Calculated properties

a-SiO2 (4.1 OH/nm²), reaction O-H* + MoO2Cl2 → O-MoO2Cl* + HCl at a full inhibitor layer of hexamethyldisilazane (bound by SiMe3(NHSiMe3) + H* → SiC3H9* + SiC3H11N; 2.8 per nm²), less one molecule per cell,, 1.45 nm² cell, gas at 10 Pa by transition-state theory on ωB97M-V//r²SCAN+rVV10 (remark: not checked against measurements; one patch of a glass that a learned potential made; the slab has a lower form; with estimated vibrations) => log10(net TOF / s⁻¹) at 250 °C, without competing reactions -3.0, log10(net TOF / s⁻¹) at 400 °C, without competing reactions -2.4, log10(net TOF / s⁻¹) at 550 °C, without competing reactions -2.0
combined attack of HF(aq) and H3O⁺(aq) that cleaves the Si–N bond in silicon nitride modeled as the cluster Si(NHSiH3)(NH2)2-NH2, 3 further explicit waters, etchant at 1 mol/L, its parts already together, associative path by ωB97M-V/C-PCM//B3LYP-D4 (remark: this method missed its lab check) => Gibbs free energy of the reactant complex relative to the separated reactants at 25 °C -41.4 kJ mol⁻¹, G(TS1) − G(separated reactants) for Si–O formation at 25 °C -32.6 kJ mol⁻¹, ΔG of the first intermediate (adduct) vs. separated reactants at 25 °C -55.8 kJ mol⁻¹, relative free energy at 25 °C of the adduct formed as the second intermediate, with the sum of the isolated reactants set to zero -86.2 kJ mol⁻¹, Gibbs free energy change at 25 °C from the separated reactants to the third transition state (2 H transfers) -62.8 kJ mol⁻¹, relative free energy ΔG of the adduct INT3 at 25 °C with the separated reactants as reference -102.6 kJ mol⁻¹
Br-covered TiN(100) at a coverage of 11.2 Br atoms/nm², starting from the clean surface, removal of one surface atom as TiBr4(g), 0.71 nm² cell by rev-vdW-DF2//r²SCAN+rVV10 (remark: not checked against measurements; a rebuilt layer, which a real surface needn't reach; an upper bound) => E_removal (easiest site found, any ligands from the surface) 0.35 eV
the reaction HCl* → Cl* + H* on Ni/Si-terminated NiSi(010) (axes b < a < c) by optB88-vdW//rev-vdW-DF2 (remark: the same calculation in rev-vdW-DF2 missed its lab check) => activation energy from the adsorbed reactant 0.09 eV, saddle-point energy with respect to the gaseous reactant -0.16 eV
baddeleyite-type HfO2, nitrogen–hydrogen defect pair (N_i–H_i), in its lowest form at each charge by r2SCAN (remark: the pair may not be bound; the supercell may bias an open shell's anisotropy; not checked against measurements) => gradient of formation energy against tensile biaxial strain, (001) plane, charge +3, p-type limit (EF at VBM) -112 meV/%, dE_f/dε (uniaxial stress ∥ [100], tensile ε > 0, q = +3, EF = E_VBM) 19 meV/%
peroxide center from intrinsic hole trapping (q = +2) in amorphous indium-gallium-zinc oxide with a metal atom ratio of 2:1:3, on atoms within a few Å of an O site at the top of the valence band, originally bonded to Zn at 1.88 Å, Zn at 1.91 Å, Zn at 1.93 Å, Zn at 1.99 Å by HSE06 (relaxed in HSE06) (remark: a learned potential made the glass; not checked against measurements, and a related check on crystals missed; one site in one model) => U_eff -0.49 eV
the reaction Ru(dmbd)(CO)3* + O* → Ru(CH3C(CH2)C(CH2)CH2)(CO)3* + OH* on Ru(10-15), dmbd: 2,3-dimethylbutadiene by rev-vdW-DF2 (remark: this method missed its lab check; the barrier may be too low, as DFT didn't follow the whole path; a much lower path may exist) => Ea relative to separately adsorbed reactants 2.26 eV
reaction Mo((CH3)3CN)2(N(CH3)2)2(g) + 2 SiH3CH3(g) → MoSi2(s) + 2 CH3C(CH2)CH3(g) + 2 CH3NCH2(g) + 2 HCN(g) + 7 H2(g) by RPBE//rev-vdW-DF2 (remark: this method missed its lab check, putting depositions too far uphill) => ΔE_elec of reaction 5.36 eV, reaction free energy ΔG(T = 200 °C, pi = 1 bar for each gas) -2.28 eV, reaction free energy ΔG(T = 300 °C, pi = 1 bar for each gas) -3.60 eV, reaction free energy ΔG(T = 400 °C, pi = 1 bar for each gas) -4.94 eV
wz-AlN, (0001) film at 0% biaxial strain by PBEsol (remark: not checked against measurements) => unit-cell edge length a 3.113 Å, c 4.983 Å
isolated neutral Ge–Ru atom pair, lowest electronic state found, spin-unrestricted by scalar-relativistic r²SCAN => excess of α over β electrons at an interatomic distance of 0.35 Å 0.00, excess of α over β electrons at an interatomic distance of 0.4 Å 0.00, excess of α over β electrons at an interatomic distance of 0.45 Å 2, excess of α over β electrons at an interatomic distance of 0.5 Å 2, excess of α over β electrons at an interatomic distance of 0.6 Å 0.00, excess of α over β electrons at an interatomic distance of 0.7 Å 0.00
hexagonal VSi2(10-10) in P6_222, outer planes as cut: Si2/V/Si2/Si at depths of 0.0/0.6/1.3/1.9 Å by rev-vdW-DF2 (remark: not checked against measurements) => E_vac − EF 4.90 eV; vs expt.: VSi2 (P6222): work function 3.2 eV (298 K)
amorphous indium-zinc oxide (5:1 In:Zn), Zn atom (bonded to 4 O; 2.67 Å from the defect) at an O vacancy holding one H (charge +1; as H on metal; the missing O was bonded to 1 In and 2 Zn; nearest metals In at 1.8 Å, Zn at 2.1 Å, Zn at 2.7 Å, In at 3.6 Å and In at 3.6 Å) by HSE06 on r²SCAN geometries (remark: such values missed their lab check; a learned potential made the glass) => nuclear quadrupole coupling constant C_Q of ⁶⁷Zn -26.3 MHz
HCOOH* on rutile TiO2(110) chlorinated with 2.6 on-top and 2.6 bridging Cl per nm², coverage 0.87 per nm², intact by ωB97M-V//r²SCAN+rVV10 (remark: not checked against measurements; depends on the slab's thickness) => ΔE_ads (negative means binding) -1.46 eV
cubic Pt in Fm-3m, isolated [110] nanowire with a diameter of 1.26 nm, made, 23 atoms per repeat by r²SCAN on rescaled PBEsol geometries (remark: this method missed its lab check on elements' work functions) => workfunction ϕ 5.52 eV
HfBr2 on Hf/N-terminated HfN(100) by rev-vdW-DF2 => net Bader charge of the adsorbate -0.34 e, work-function difference between the surface with and without the adsorbate, one adsorbate per 1.03 nm² 0.52 eV, highest harmonic wavenumber of the adsorbate 212 cm^-1
gas-phase reaction SiMe3(OAc) → SiMe3 + OAc by a collision-limit estimate on PBE0-D3(BJ) (remark: not checked against measurements) => log10(k∞,max/s⁻¹) at 200 °C -33.6, log10(k∞,max/s⁻¹) at 300 °C -24.3, log10(k∞,max/s⁻¹) at 400 °C -17.8
diamond cubic Si in Fd-3m, interstitial Cu, charge +1, no free-carrier scattering by PBEsol (partly with r²SCAN force constants) + T-matrix and Boltzmann transport (remark: the same calculation in r2SCAN missed its lab check on dopants that give free carriers) => critical defect concentration for a 10% drop in κL at 300 K 3.5e+18 cm^-3, critical defect concentration for a 50% drop in κL at 300 K 1e+20 cm^-3
the gas-phase dissociative electron attachment e⁻ + C3F3 → CF2⁻ + C2F, parent molecule: trifluoropropargyl radical by B2GP-PLYP-D3(BJ)//ωB97X-D3(BJ) (remark: not checked against measurements) => thermochemical threshold Eth(0 K) 3.86 eV
product complex for the gas-phase abstraction reaction MoOCl3 + H → MoOCl2 + HCl, triplet by PW6B95-D3(BJ)//ωB97X-D3(BJ) (remark: not checked against measurements) => ΔH(298 K) relative to separated reactants -121.2 kJ mol⁻¹
gaseous SnO2, name: tin dioxide by ωB97M-V without VV10//ωB97X-D3(BJ) (remark: not checked against measurements) => mean static electronic polarizability ⟨α⟩ 6.15 Å³
Au in Fm-3m, in tension along [100], other stresses relaxed by PBEsol (remark: past the first instability in r2SCAN) => true tensile stress σ at ε = 10% 6.42 GPa, true tensile stress σ at ε = 12.5% 8.37 GPa, true tensile stress σ at ε = 15% 10.3 GPa, true tensile stress σ at ε = 17.5% 12.1 GPa, true tensile stress σ at ε = 20% 13.6 GPa, true tensile stress σ at ε = 22.5% 14.8 GPa
α-phase Al2O3(0001) surface after hydroxylation, with an areal density of bridging OH of 15.3 nm⁻², reaction O-H* + O-WCl4* → (O)2WCl3* + HCl (later ligand exchange; following O-H* + WCl5 → O-WCl4* + HCl; the grafted W is bonded to one O of the surface), 1.37 nm² cell by transition-state theory on HSE06-D3(BJ)//r²SCAN+rVV10 (remark: r2SCAN+rVV10 missed its lab check on barriers) => log₁₀ of the first-order rate constant for barrier crossing at 100 °C, in s⁻¹ 4.4, log₁₀ of the first-order rate constant for barrier crossing at 200 °C, in s⁻¹ 6.1, log₁₀ of the first-order rate constant for barrier crossing at 300 °C, in s⁻¹ 7.2, log₁₀ of the first-order rate constant for barrier crossing at 400 °C, in s⁻¹ 8.0
isolated neutral P–La atom pair, lowest electronic state found, spin-unrestricted by scalar-relativistic r²SCAN (remark: spin-contaminated, so the true ground state's may differ) => excess of α over β electrons at an interatomic distance of 0.3 Å 0.00, excess of α over β electrons at an interatomic distance of 1.5 Å 0.00, excess of α over β electrons at an interatomic distance of 1.6 Å 0.00
monoclinic ZrO2 in P2_1/c, nitrogen interstitial defect (N_i), charge 0, spin 1/2, about C1 symmetry, nucleus: N with 1 O at 1.38 Å and 3 Zr at 2.20 to 2.74 Å, part of the defect and with the most spin by r²SCAN on HSE06 geometries (remark: this charge is never the stable one) => ¹⁴N nuclear quadrupole coupling constant -5.89 MHz, N↑ − N↓ in the atom's Voronoi cell 0.681 electrons
gas-phase dissociation ZrF4(NMe3)⁺ (in loosely held pieces) → ZrF3(NMe3) + F⁺ by ωB97M-V//ωB97X-D3(BJ) (remark: not checked against measurements) => 0 K dissociation energy 15.58 eV
rearranged amorphous Si3N4 with F and NH, one impact of a neutral 25 eV Ar atom, incident along the normal, aimed at a point 0.1 Å from the middle of the widest gap between the top atoms, on a line that passes 0.24 Å from H 1.7 Å below the top and 0.37 Å from N 2.5 Å below the top, slab at 0 K, depths below the host's highest atom, negative above it by r²SCAN molecular dynamics (remark: the total energy wasn't well conserved; one trajectory, not a mean; a learned potential made the glass) => total kinetic energy of the slab atoms after 41.4 fs 7.88 eV, total kinetic energy of the slab atoms after 57.8 fs 5.57 eV, total kinetic energy of the slab atoms after 97.6 fs 9.88 eV, total kinetic energy of the slab atoms after 144.1 fs 8.19 eV, total kinetic energy of the slab atoms after 184.5 fs 8.28 eV, total kinetic energy of the slab atoms after 224 fs 6.92 eV
InGaZnO4 in P2/m, W on In's site, with its cations ordered, on the In site with 6 O neighbours at a mean 2.19 Å, net spin 0 μB at charge +3 and 1 μB at charge +2 by HSE06 (remark: such values missed their lab check) => structural relaxation energy of the q = +3 state from the atomic positions of the q = +2 state 1.09 eV, mean number of phonons emitted (Huang–Rhys factor) on relaxing in charge state +3 from the charge +2 geometry 51, effective vibrational quantum ħΩ at charge +3 along the generalized coordinate Q between charge states +3 and +2 17 meV, structural relaxation energy of the q = +2 state from the atomic positions of the q = +3 state 1.16 eV, mean number of phonons emitted (Huang–Rhys factor) on relaxing in charge state +2 from the charge +3 geometry 59, effective vibrational quantum ħΩ at charge +2 along the generalized coordinate Q between charge states +3 and +2 16 meV
pristine W(110), surface W atom (bonded to 10 W, and to Mo and Cl of the adsorbate; level with the adsorbate-free surface's top heavy atom; one of 2 alike) beside the adsorbed product of the step MoCl3* → MoCl2* + Cl* (earlier: MoCl5 dissociates at its bond to Cl, then the fragment gives Cl to the face), coverage 0.88 per nm² by r²SCAN ΔSCF on r²SCAN+rVV10 geometries (remark: its lab check passed, but had no case like this; one Cl had left the Mo atom beforehand, which the equation doesn't show; the product may have lower forms) => W 4f7/2 core-electron binding energy (CEBE) from EF on a scale anchored to one measured line 31.27 eV, tungsten 4f7/2 core-electron binding energy shift (ΔCEBE) from the same level in the substrate -0.12 eV, initial-state part of BE(W 4f7/2) − BE(substrate W 4f7/2) -0.09 eV, final-state contribution to the W 4f7/2 core-level shift relative to the substrate peak -0.03 eV
gas-phase protolysis Ru(EtCp)(dmpd) + CH3OH → Ru(CH3O)(EtCp) + Hdmpd, Hdmpd: 2,4-dimethyl-1,3-pentadiene, dmpd: 2,4-dimethylpentadienyl by r²SCAN-D4//ωB97X-D3(BJ) (remark: the same calculation in ωB97M-V missed its lab check on transition metals' reaction enthalpies) => reaction enthalpy ΔHr (298 K) 162.9 kJ mol⁻¹
HfCl4 adsorbed on bare Re(0001), coverage 0.95 per nm², intact by vdW-DF2 => shortest bond from adsorbate Hf to surface Re 2.84 Å
oxidative addition of SiH2Cl2 to Ir(acac)(CO)2 to form Ir(SiH2Cl)(acac)Cl(CO)2 in the gas phase, acac: acetylacetonate by PBE0-D3(BJ)//ωB97X-D3(BJ) (remark: the same calculation in ωB97M-V missed its lab check on transition metals' reaction enthalpies) => reaction enthalpy ΔHr (298 K) -3.4 kJ mol⁻¹
nitrogen substituting for oxygen in amorphous indium gallium zinc oxide (In:Ga:Zn = 2:1:1), at an O site originally bonded to In at 2.10 Å, In at 2.17 Å, In at 2.19 Å, In at 2.38 Å by r2SCAN (remark: a learned potential made the glass; not checked against measurements, and a related check on crystals missed; one site in one model; includes a lasting rearrangement of the glass) => E(+/-) - E_VBM 0.54 eV